## HfNb2CN2 (110) [I4mm, tetragonal], 6.7 Å film
HISS results
remark: doubtful
WF: 2.53 eV

## La5InSe4 [I4/m]
DFT (r2SCAN) results
formation enthalpy: -1.92 eV/atom

## CoAg3Al3 [R3m, rhombohedral]
DFT (PBEsol) results
wavenumber of the lowest-lying optical phonon at the Brillouin zone centre (negative if imaginary): 43.25 cm^-1

## CrAsSe (001) [P2_13, cubic], 12.1 Å film
HSE12 results
net magnetization: 1.00 μB per atom